DFT results

Compound	Space group	Case	Theory	Result
Mg3Hg2Te5	R3m	-	PET-MAD-S 1.6 (machine-learned potential)	bulk modulus B0 37 GPa
ZnAl2SeTe3	P1	-	SG4	E_f -0.4 eV/atom
TiAuAl	P-62m	-	optB86b-vdW	E_f -0.5 eV/atom
HfPd5	Cmmm	-	r2SCAN	E_f -0.6 eV/atom
Mg3HgS3Te	Pmm2	-	SevenNet-0 (machine-learned potential)	E_f -1.0 eV/atom
BeZn3STe3	R3m	-	r²SCAN+D3(BJ)-ATM	cell volume per atom 24 Å³ per atom
CuF3 (copper trifluoride)	C2/m	ε_biax = -2.4% in the (001) plane	rVV10	largest single-site spin moment (m_max) 1.102 Bohr magnetons; E_strained − E_unstrained 5.907 meV atom⁻¹; half-trace of the in-plane stress tensor (compression negative) -3.219 GPa
CaZn3SeTe3	R3m	-	HSE06	computed band gap 2.2 eV